Simulation summary

orthorhombic Cs2CoSiO4 in Cmc2_1, No. 36, substitutional B impurity at the Si site (B_Si), site fraction 1/4 by DFT-HSE06 (remark: doubtful) -> calculated maximum bandgap in the neighbourhood of the Fermi energy 1.625 eV
orthorhombic CoCuInBi in Pmn2_1, No. 31 by vdW-DF3-opt2 -> mean atomic volume 17.7 Å³ per atom
NiAu2Zn3, (101)-cut slab, ~9 Å thick, indexed on the ordered crystal's axes by DFT-PBEsol -> WF 4.52 eV
(1 0 0) monoclinic MgSbSe2I surface in C2/m, No. 12, slab thickness = 13.2 Å by GW (G0W0 from PBEsol) -> calculated direct band gap 2.058 eV
hexagonal KBaSb in P6_3/mmc, No. 194 by DFT-PBEsol -> formation energy per atom -0.82 eV per atom
(10-10) trigonal MgCd3Zn2S6 surface in P31m, No. 157, slab thickness = 17.9 Å by EV93 -> calculated electronic band gap 2.53 eV
rhombohedral CoPtGe4 in R-3m, No. 166 by BEEF-vdW (remark: doubtful: it includes the strain energy of another functional's geometry) -> formation energy per atom -0.14 eV per atom
monoclinic CsRb3Li2Sb2 in Pm, No. 6 by DFT-r2SCAN -> mean bond length at the Cs site for 15-fold coordination 4.159 Å, mean bond length at the Rb site for 15-fold coordination 4.165 Å
HgZnTe2 in Pna21, (100) surface, 3.8 Å film by DFT-HSE06 -> calculated electronic band gap 2.19 eV
monoclinic MgMoF5 in C2/c, No. 15, substitutional Na impurity at the Mg site (Na_Mg), site fraction 1/4 by DFT-PBEsol (remark: not the ground state) -> substitution energy 0.95 eV
trigonal SrCaAg2As2 in P-3m1, No. 164, neutral As self-interstitial (As_i), calculated in a cell of 24 atoms by DFT-HSE06 -> calculated maximum bandgap in the neighbourhood of the Fermi energy 0.428 eV, calculated energy separation between the highest filled and lowest empty states 0.000 eV
orthorhombic La4GeTe3 in Cmmm, No. 65, substitutional Se impurity at the Te site (Se_Te) (site 2 of 2), site fraction 1/12 by HISS -> DOS near EF (about ±0.4 eV) 0.346 states/eV per atom
(11-20) trigonal RbCdIrCl6 surface in P312, No. 149, slab thickness = 9.8 Å by TASK -> ionization potential (IP) 6.52 eV
rhombohedral Ni5Cu3 in R-3m, No. 166 by DFT-PBEsol -> DOS near EF (about ±0.4 eV) 1.340 states/eV per atom, spin polarisation of the electronic states near the Fermi level -36.79 %, highest spin moment of any atom 0.420 μ_B
monoclinic K4AgAuP2 in C2/m, No. 12, neutral vacant K site (Va_K), calculated in a cell of 32 atoms by DFT-r2SCAN -> total spin magnetic moment of the cell 1 μ_B, highest spin moment of any atom 0.086 μ_B
(11-20) trigonal Co3PtNi2 surface in P3m1, No. 156, slab thickness = 5.1 Å by EAM (force field) -> surface energy σ 2.29 J/m2
orthorhombic Ru4Ni in Immm, No. 71 by SevenNet-0 (machine-learned potential) (remark: without LO-TO splitting) -> top zone-centre optical mode 256 cm⁻¹
rhombohedral Sc2SbS in R3m, No. 160, neutral vacant Sc site (Va_Sc) (site 2 of 2), calculated in a cell of 28 atoms by DFT-PBEsol -> DOS near EF (about ±0.4 eV) 0.649 states/eV per atom
(0 1 0) monoclinic La2CoPtO6 surface in P2_1/c, No. 14, slab thickness = 11.6 Å by DFT-r2SCAN (remark: doubtful) -> surface energy σ 1.27 J/m2
trigonal BaMnS2O8 in P321, No. 150, neutral O self-interstitial (O_i), calculated in a cell of 36 atoms by DFT-r2SCAN -> largest displacement of a host atom 0.934 Å
orthorhombic HfAuIn in Cmcm, No. 63, substitutional Zn impurity at the Au site (Zn_Au), site fraction 1/10 by BLYP -> DOS near EF (about ±0.4 eV) 0.401 states/eV per atom
cubic MnSnNi6 in Fm-3m, No. 225 by DFT (LDA) (remark: doubtful: it includes the strain energy of another functional's geometry) -> alloy formation enthalpy from the Pm-3m parent compounds MnNi3 and SnNi3 46.76 meV/atom
Au5AgGa2 in I4/mcm, neutral Ga vacancy, 32-atom cell by MS-PBEl -> DOS near EF (about ±0.4 eV) 0.262 states/eV per atom
PdRuF6 in R-3, Cr substituting for Ru, 1 in 4 by DFT-r2SCAN -> cell parameter a 5.023 Å, unit cell dimension c 14.14 Å, mean dopant-site bond length (CN = 6) 1.881 Å, ΔV_atom/V_atom -0.625 %
monoclinic In4GaAl3N8 in Cm, No. 8, neutral vacant Al site (Va_Al) (site 2 of 3), calculated in a cell of 32 atoms by DFT (LDA) (remark: doubtful: the cell, or its vacuum, may be too small for this result) -> total spin magnetic moment of the cell 1 μ_B, highest spin moment of any atom 0.730 μ_B
orthorhombic ZnSiN2 in Pna21, In substituting for Zn, 1 in 8 by DFT-r2SCAN -> substitution energy 3.16 eV
TiGeO4 in C2/m, (100) surface, 9.3 Å film by HSE12s -> conduction band minimum below the vacuum level 3.56 eV
InGa6AlN8 in F-43m by DFT-r2SCAN -> cell parameter a 9.110 Å
cubic Bi5S8 in F-43m, No. 216, substitutional O impurity at the S site (O_S) (3-fold site), site fraction 1/16 by r2SCAN+rVV10 (remark: doubtful: the cells may differ in a second way, such as a distortion that only some of them made, so their differences needn't come from the stated change) -> DOS near EF (about ±0.4 eV) 0.241 states/eV per atom
(1 0 0) orthorhombic BaCaCdSb2 surface in Cmc2_1, No. 36, slab thickness = 9.4 Å by DFT-r2SCAN -> conduction band minimum below the vacuum level 2.78 eV
tetragonal MgCdZn2O4 in P-42m, No. 111, neutral vacant Cd site (Va_Cd), calculated in a cell of 32 atoms by DFT-r2SCAN -> average displacement of first-nearest-neighbor atoms away from the defect site 0.044 Å, largest displacement of a host atom 0.064 Å
Mg4PdZn2, (0001)-cut slab, ~7 Å thick, indexed on the ordered crystal's axes by DFT (LDA) -> DOS near EF (about ±0.2 eV) 0.433 states/eV per atom